DFT results

1. Nb₃TaS₈ (space group Immm): HSE (remark: doubtful: the cell and its end members may not have kept one structure) formation energy referenced to the P42/mnm phases of NbS₂ and TaS₂ -2.827 meV per atom